Calculations on FeAlGe (space group I4mm) with RPA@PBEsol (remark: doubtful: it includes the strain energy of another functional's geometry) yield a ΔEf of -0.13 eV/atom.
Calculations on a 2D sheet of InSbSiTe₄ (on the lattice of InSbGeTe4) with vdW-DF (remark: doubtful) yield an ionization energy of 4.51 eV.